Computed values

GGA-PBE gives SiGe (space group P3m1) (+2% axial strain in the [0001] direction) a cell volume per atom of 22 Å^3/atom.